Calculated properties

Q: What does r²SCAN give for CuAl5O8 (space group F-43m, No. 216)?
A: The bulk modulus K is 214 GPa.

Task: estimate the r²SCAN+rVV10 result for Cd31CmPTe23S8 (space group Cm, No. 8).
Answer: formation energy from the elements -0.59 eV per atom